Simulation summary

Calculations on Rb3NaZn2F8 (space group P-3m1) with r2SCAN yield an energy of formation of -2.79 eV/atom.

Calculations on Ba8In2Ga (space group C2/m) with r2SCAN yield a mean Bader basin volume (Ba) of 39.1 Å³, a mean Bader basin volume (In) of 65.1 Å³ and a mean Bader basin volume (Ga) of 61.3 Å³.

With r2SCAN, we obtain for orthorhombic Y₂RuAuAl₄ (space group Amm2) a unscreened plasma energy of free electrons of 3.61 eV, a least unscreened plasma energy over polarisations of 2.62 eV, a lowest plasmon of 15.32 eV, a plasmonic quality −ε1/ε2 at 633 nm of 0.04, a sunlight absorbed by an opaque piece of 44 % and a daylight through a 10 nm film of 25 %.

Calculations on orthorhombic PtCu₅Al₂ (space group Pbam) with r2SCAN yield a states at Fermi level with spin-orbit coupling of 0.32 per eV per atom and a cohesive energy with spin-orbit coupling of 4.31 eV/atom.

Calculations on gold-197 Mössbauer spectra of cubic Ni₃AuN (space group Pm-3m) with r2SCAN yield a quadrupole splitting (Au) of 0.00 mm/s.

Calculations on orthorhombic Ti₄VIr₃ (space group Pmmm) with r2SCAN yield a magnetisation of 0.042 T and a spin polarisation at Fermi level of -23 %.

Calculations on monoclinic Ba₅InTe₆ (space group C2/m) with r2SCAN+rVV10 yield an energy of formation of -1.74 eV/atom.

Calculations on hexagonal YbAuIn (space group P-62m) with r2SCAN yield a unscreened plasma energy of free electrons of 3.59 eV, a least unscreened plasma energy over polarisations of 3.14 eV, a lowest plasmon of 12.31 eV, a plasmonic quality −ε1/ε2 at 633 nm of 0.35, a sunlight absorbed by an opaque piece of 37 % and a daylight through a 10 nm film of 25 %.

With r2SCAN+rVV10 shifted to the HSE06 gap, we obtain for monoclinic C₂₀H₁₄N₂O₂ (space group P2₁/c) a calculated onset above band gap of 0.33 eV, an onset of direct absorption at 10 per μm of 2.55 eV, a direct absorption at 589 nm of 0.00 per μm and an efficiency of an ideal solar cell 0.5 μm thick by direct absorption of 9.1 %.

Calculations on tetragonal CaIrAs (space group I4₁md) with r2SCAN yield a unscreened plasma energy of free electrons of 2.97 eV, a least unscreened plasma energy over polarisations of 2.74 eV, a lowest plasmon of 14.97 eV, a plasmonic quality −ε1/ε2 at 633 nm of 0.01, a sunlight absorbed by an opaque piece of 47 % and a daylight through a 10 nm film of 31 %.

With r2SCAN, we obtain for orthorhombic SrCo₂GeN (space group Cmcm) (remark: metallic, and in good metals electrons carry most of the heat) a bulk over shear modulus of 1.51, a longitudinal sound speed of 5.54 km/s, a transverse sound speed of 3.28 km/s, a mean sound speed of 3.64 km/s, a Debye temperature of 442 K and a minimum lattice thermal conductivity of 1.1 W/(m K).

With r2SCAN+U, we obtain for rhombohedral Zn₂FeRh₃O₈ (space group R-3m) a field gradient Vzz (Rh) of 1.58 ×10²¹ V/m² and a field gradient's asymmetry (Rh) of 0.18.

Calculations on trigonal SnGeSiO₆ (space group P312) with r2SCAN yield an energy above hull of 63 meV/atom, a cohesive energy of 5.38 eV/atom, a density of 6.06 g/cm³ and a formation energy with spin-orbit coupling of -2.170 eV/atom.

Calculations on tetragonal Mg₄MnTe₄Se (space group I-4) with r2SCAN+rVV10 yield a bulk over shear modulus of 3.07, a longitudinal sound speed of 3.90 km/s, a transverse sound speed of 1.86 km/s, a mean sound speed of 2.09 km/s, a Debye temperature of 197 K and a minimum lattice thermal conductivity of 0.43 W/(m K).

Calculations on alpha-Bi2O2(SeO3) (space group Aem2) with r2SCAN shifted to the HSE06 gap + spin-orbit coupling yield an onset of direct absorption at 1 per μm of 3.85 eV, a calculated onset above band gap of 0.14 eV, an onset of direct absorption at 10 per μm of 4.21 eV, a direct absorption at 589 nm of 0.00 per μm and an efficiency of an ideal solar cell 0.5 μm thick by direct absorption of 0.2 %.

With r2SCAN, we obtain for tetragonal Pd₅InP (space group P4/mmm) a unscreened plasma energy of free electrons of 3.42 eV, a least unscreened plasma energy over polarisations of 3.18 eV, a plasmonic quality −ε1/ε2 at 633 nm of 0.22, a sunlight absorbed by an opaque piece of 38 %, a daylight through a 10 nm film of 19 % and a width of hyperbolic range of 0.00 eV.